Computed values

PBE run on InGaS2, free-standing 2D crystal (remark: doubtful) finished: electron affinity = 4.3 eV